Computed values

formula	method	remark	(+1/-1) transition level standard deviation over samples (most stable site per charge, only hydride configurations in the -1 state) [eV]
H at an interstitial site in amorphous In-Ga-Sn oxide (In:Ga:Sn = 4:1:1 at. ratio)	HSE06 (relaxed in HSE06)	a learned potential made the glass; not checked against measurements; the RPA puts such levels lower in energy	0.12